Measurements on unstrained MgSiO3 (enstatite, Pbca) find a band gap of 8.8 eV (300 K, normal-incidence specular reflectance).
Q: What does r²SCAN give for high-pressure clinoenstatite (MgSiO3) in C2/c, #15 (+1% (100) biaxial strain)?
A: The calculated smallest direct gap is 5.606 eV.

Task: estimate the PBEsol+SOC result for La2Si2O7 in C2/m.
Answer: calculated smallest direct gap 4.631 eV